At the PBEsol level, Ni₃Pt₂Fe₅ in P4/mmm, No. 123 (under biaxial strain of -0.5% in the (001) plane) shows a net spin moment of 1.59 μB per atom.
According to HSE06, an isolated sheet of Fe₂S₂Se (remark: not the ground state; doubtful) has a net spin moment of 0.67 μB per atom.
According to r2SCAN+D3(BJ), VNb₄Se₈ in P6₃/mmc, No. 194 (at 8 GPa) has a net spin moment of 0.14 μB per atom.
According to PBEsol, Fe₂RuScO₆ in R3, No. 146 (+1.5% shear deformation between [0001] and [11-20]) has a net spin moment of 0.10 μB per atom.
According to PBE+U, Na2VSiO5 in P4/nmm has a net spin moment of 0.11 μB per atom.
According to r2SCAN, SbVO₄ in I4₁md, No. 109 has a net spin moment of 0.33 μB per atom.
According to PBE, Ag₃Co in Pmmm, No. 47 has a net spin moment of 0.42 μB per atom.
At the PBE level, AgCuCoSn in F-43m (at 5 GPa) (remark: doubtful) shows a net spin moment of 0.13 μB per atom.
According to revPBE, CoPt₂MnB₂ in Cm, No. 8 has a net spin moment of 0.71 μB per atom.
According to rVV10, ReTe₂ in Pa-3, No. 205 has a net spin moment of 0.26 μB per atom.
According to LDA, VSSe in P3m1, No. 156 (under biaxial strain of +0.8% in the (0001) plane) (remark: doubtful) has a net spin moment of 0.00 μB per atom.
According to vdW-DF-cx, Ni₃Co₃Fe₂ in P4mm, No. 99 (uniaxial strain ∥ [110]: -2.25%) has a net spin moment of 1.43 μB per atom.